Computed values

Task: estimate the r²SCAN+rVV10//rev-vdW-DF2 result for an adlayer of dmap on Al-terminated NiAl(100) (1.0 nm² cell, dmap: 1-dimethylamino-2-propoxide) (remark: not checked against measurements).
Answer: mean formation energy per adsorbate (1.0 per nm², against CH4(g), H2O(g), NH3(g) and H2(g)) 2.21 eV, mean formation energy per adsorbate (2.0 per nm², against CH4(g), H2O(g), NH3(g) and H2(g)) 2.41 eV, mean formation energy per adsorbate (3.0 per nm², against CH4(g), H2O(g), NH3(g) and H2(g)) 2.80 eV and mean formation energy per adsorbate (4.0 per nm², against CH4(g), H2O(g), NH3(g) and H2(g)) 3.05 eV

Q: What does rev-vdW-DF2 give for surface-bound CH3C on the (100) facet of iridium (1.19 nm² cell)?
A: The mean formation energy per adsorbate (10.1 per nm², against CH4(g) and H2(g)) is 1.28 eV.

Q: What does optB88-vdW//rev-vdW-DF2 give for Al(CH3) adlayer on Al-terminated Ni2Al3(10-11) (1.21 nm² cell) (remark: not checked against measurements)?
A: The mean formation energy per adsorbate (10.8 per nm², against Al(s), CH4(g) and H2(g)) is 0.40 eV.

Task: estimate the optB88-vdW//rev-vdW-DF2 result for an adlayer of MeCp on Si-terminated HfSi(210) (axes b < c < a) (2.14 nm² cell) (remark: not checked against measurements; the surface itself rearranges).
Answer: mean formation energy per adsorbate (3.7 per nm², against CH4(g) and H2(g)) 5.43 eV